DFT results

Calculations on RbPbSmBr₆ in P3̄1c with r2SCAN+rVV10 (remark: 4f levels left out) yield a hull distance of 50 meV/atom, a theoretical density of 4.34 g cm⁻³ and a SOC-corrected formation energy of -1.705 eV atom⁻¹.
Calculations on Ag₃Zn₃Ga₂ in C2/m with DFT-r2SCAN yield a principal EFG component Vzz at the Ga site of -8.32 ×10²¹ V/m², an asymmetry parameter of the electric field gradient at Ga of 0.26, a size of the Ga NMR quadrupolar coupling CQ of 34.4 MHz and a highest nuclear quadrupole resonance frequency of gallium of 17.4 MHz.
With DFT-r2SCAN, we obtain for Cu₂GaAl₂ in Pmmn a Drude plasma energy ħΩ_p of 5.91 eV, a root mean square (RMS) electron velocity on the Fermi surface of 10.7 ×10⁵ m/s, a ρλ of 16.2 ×10⁻¹⁶ Ω m², a minimum plasma energy ħω_p of 4.51 eV, a max. plasma freq. of 6.53 eV and a product of bulk resistivity and mean free path (ρ0λ) along the optimal axis of 13.5 ×10⁻¹⁶ Ω m².
With DFT-r2SCAN, we obtain for Ca2CuAu3Al4 in P-4m2 a mean Bader basin volume V_Bader of Ca of 14.1 Å3, a mean Bader basin volume V_Bader of Cu of 21.0 Å3, a mean Bader basin volume V_Bader of Au of 35.6 Å3 and a mean Bader basin volume V_Bader of Al of 9.9 Å3.
With DFT-r2SCAN, we obtain for Ta₂NbRh₉ in P4/mmm a wavelength of the reflectance dip of 520 nm and a dip reflectivity R_dip of 59 %.
With DFT-r2SCAN, we obtain for LaCuZn₃ in P6₃/mmc a 450 nm reflectance of 59 %, a 550 nm reflectance of 59 %, a 633 nm reflectance of 63 % and a 650 nm reflectance of 65 %.
Calculations on Ag2CuSbSe4 in I-42m with DFT-HSE06 yield a calculated Eg (with SOC) of 0.00 eV.
Calculations on ZrNbNiP in P2₁/m with DFT-r2SCAN yield a Drude plasma energy ħΩ_p of 3.59 eV, a root mean square (RMS) electron velocity on the Fermi surface of 3.10 ×10⁵ m/s, a ρλ of 12.8 ×10⁻¹⁶ Ω m², a minimum plasma energy ħω_p of 2.31 eV, a max. plasma freq. of 4.94 eV and a product of bulk resistivity and mean free path (ρ0λ) along the optimal axis of 6.95 ×10⁻¹⁶ Ω m².
With DFT-r2SCAN, we obtain for TiMnGa₂ in P4/mmm a mean imaginary part of the interband dielectric function from 800 to 2500 nm of 27.
With DFT-r2SCAN, we obtain for Ca3PtGe3 in C2/m an average volume per atom of 22.5 Å^3/atom.
Calculations on Mg₂CoRuSb₂ in Ibam with DFT-r2SCAN yield a magnetic moment of 0.00 Bohr magnetons per atom.
With DFT-HSE06, we obtain for BaNiSbH₂ in P6₃/mmc a calculated energy gap of 0.00 eV.